Crystal  Space group  Functional  Result
Na2CuBi  Cmcm, orthorhombic  r2SCAN50+SOC  calculated minimum direct energy gap 2.653 eV
Sr2BaGa  P4mm, tetragonal  HSE06  Debye temperature from elastic wave velocities 165.1 K